Simulation summary

Task: estimate the harmonic transition-state theory on rev-vdW-DF2 result for RhI_ads → Rh_ads + I_ads on the (111) surface of rhodium (remark: this method missed its lab check on barriers).
Answer: log10 of the forward rate constant in s⁻¹ (200 °C) 10.5, log10 of the forward rate constant in s⁻¹ (300 °C) 10.8, log10 of the forward rate constant in s⁻¹ (400 °C) 11.0 and log10 of the backward rate constant in s⁻¹ (300 °C, per site at unit coverages) 11.3

Q: What does harmonic transition-state theory on r2SCAN+rVV10//rev-vdW-DF2 give for the reaction SiH2F2* → SiHF2* + H* on Mo(111) (remark: the same calculation in rev-vdW-DF2 missed its lab check on barriers; it probably has a faster way to split)?
A: The log10 of the forward rate constant in s⁻¹ (200 °C) is 12.4, the log10 of the forward rate constant in s⁻¹ (300 °C) is 12.6, the log10 of the forward rate constant in s⁻¹ (400 °C) is 12.7, the log10 of the backward rate constant in s⁻¹ (300 °C, per site at unit coverages) is 0.5 and the log10 of the reaction probability per collision from the gas (300 °C) is 0.0.

Task: estimate the harmonic transition-state theory on rev-vdW-DF2 result for the dissociation of adsorbed CH<sub>3</sub>O into adsorbed CH<sub>3</sub> and O on the Al/Co-terminated CoAl(110) surface (remark: this method missed its lab check on barriers).
Answer: log10 of the forward rate constant in s⁻¹ (200 °C) -1.4, log10 of the forward rate constant in s⁻¹ (300 °C) 1.2, log10 of the forward rate constant in s⁻¹ (400 °C) 3.0 and log10 of the backward rate constant in s⁻¹ (300 °C, per site at unit coverages) -5.3

Task: estimate the harmonic transition-state theory on r2SCAN+rVV10//rev-vdW-DF2 result for the loss of one Cl atom from adsorbed SiCl<sub>3</sub>CH<sub>3</sub> to the Ni(111) surface, leaving SiCl<sub>2</sub>CH<sub>3</sub>* and Cl* (remark: the same calculation in rev-vdW-DF2 missed its lab check on barriers).
Answer: log10 of the forward rate constant in s⁻¹ (200 °C) 8.2, log10 of the forward rate constant in s⁻¹ (300 °C) 8.9, log10 of the forward rate constant in s⁻¹ (400 °C) 9.4, log10 of the backward rate constant in s⁻¹ (300 °C, per site at unit coverages) -6.4 and log10 of the reaction probability per collision from the gas (300 °C) -2.0

Task: estimate the harmonic transition-state theory on rev-vdW-DF2 result for the reaction CHNH* → CH* + NH* on Si-terminated tetragonal MoSi2(112) (remark: this method missed its lab check on barriers).
Answer: log10 of the forward rate constant in s⁻¹ (200 °C) 5.6, log10 of the forward rate constant in s⁻¹ (300 °C) 6.9 and log10 of the forward rate constant in s⁻¹ (400 °C) 7.8

Task: estimate the harmonic transition-state theory on optB88-vdW//rev-vdW-DF2 result for the loss of one H atom from adsorbed CH<sub>3</sub>CHC(O)CHC to the Ru(0001) surface, leaving CH<sub>3</sub>CC(O)CHC* and H* (remark: the same calculation in rev-vdW-DF2 missed its lab check on barriers).
Answer: log10 of the forward rate constant in s⁻¹ (200 °C) 5.7, log10 of the forward rate constant in s⁻¹ (300 °C) 7.0, log10 of the forward rate constant in s⁻¹ (400 °C) 8.0 and log10 of the backward rate constant in s⁻¹ (300 °C, per site at unit coverages) 7.9

Q: What does harmonic transition-state theory on RPBE//rev-vdW-DF2 give for CoH(PF<sub>3</sub>)<sub>3</sub>_ads → Co(PF<sub>3</sub>)<sub>3</sub>_ads + H_ads on silicon-terminated CoSi<sub>2</sub>(111)?
A: The log10 of the forward rate constant in s⁻¹ (200 °C) is 9.1, the log10 of the forward rate constant in s⁻¹ (300 °C) is 9.7, the log10 of the forward rate constant in s⁻¹ (400 °C) is 10.1 and the log10 of the backward rate constant in s⁻¹ (300 °C, per site at unit coverages) is 8.2.

Q: What does harmonic transition-state theory on RPBE//rev-vdW-DF2 give for C<sub>2</sub>H<sub>2</sub>(ads) → 2 CH(ads) on Al<sub>3</sub>Ta(110) with Al termination?
A: The log10 of the forward rate constant in s⁻¹ (200 °C) is 3.8, the log10 of the forward rate constant in s⁻¹ (300 °C) is 5.5, the log10 of the forward rate constant in s⁻¹ (400 °C) is 6.7, the log10 of the backward rate constant in s⁻¹ (300 °C, per site at unit coverages) is 7.0 and the log10 of the reaction probability per collision from the gas (300 °C) is -1.7.

Q: What does harmonic transition-state theory on RPBE//rev-vdW-DF2 give for the reaction Ru(C6H6)* → Ru(cyclo[CCHCHCHCHCH])* + H* on Ru/Si-terminated CsCl-type RuSi(110)?
A: The log10 of the forward rate constant in s⁻¹ (200 °C) is -7.5, the log10 of the forward rate constant in s⁻¹ (300 °C) is -4.0, the log10 of the forward rate constant in s⁻¹ (400 °C) is -1.6 and the log10 of the backward rate constant in s⁻¹ (300 °C, per site at unit coverages) is 9.6.

Task: estimate the harmonic transition-state theory on r2SCAN+rVV10//rev-vdW-DF2 result for Cu(111): cyclo[CH<sub>2</sub>CHCHCH<sub>2</sub>CHCHCHCH]* → cyclo[CH<sub>2</sub>CHCHCHCHCHCHCH]* + H* (remark: the same calculation in rev-vdW-DF2 missed its lab check on barriers).
Answer: log10 of the forward rate constant in s⁻¹ (200 °C) 6.3, log10 of the forward rate constant in s⁻¹ (300 °C) 7.6, log10 of the forward rate constant in s⁻¹ (400 °C) 8.6, log10 of the backward rate constant in s⁻¹ (300 °C, per site at unit coverages) 3.7 and log10 of the reaction probability per collision from the gas (300 °C) 0.0

Q: What does harmonic transition-state theory on RPBE//rev-vdW-DF2 give for the reaction (Cp)* → CHCHCHCHCH* on Si-terminated NiSi2(111)?
A: The log10 of the forward rate constant in s⁻¹ (200 °C) is -7.1, the log10 of the forward rate constant in s⁻¹ (300 °C) is -3.8, the log10 of the forward rate constant in s⁻¹ (400 °C) is -1.4 and the log10 of the backward rate constant in s⁻¹ (300 °C) is 1.4.

Task: estimate the harmonic transition-state theory on r2SCAN+rVV10//rev-vdW-DF2 result for the reaction Al(CH3CH(CH2)CH3)2(Cp)* → Al(CH3CH(CH2)CH3)2* + (Cp)* on Al/Rh-terminated RhAl(110) (remark: the same calculation in rev-vdW-DF2 missed its lab check on barriers; no saddle was found on the path).
Answer: log10 of the forward rate constant in s⁻¹ (200 °C) 12.9, log10 of the forward rate constant in s⁻¹ (300 °C) 13.0, log10 of the forward rate constant in s⁻¹ (400 °C) 13.0, log10 of the backward rate constant in s⁻¹ (300 °C, per site at unit coverages) 9.6 and log10 of the reaction probability per collision from the gas (300 °C) 0.0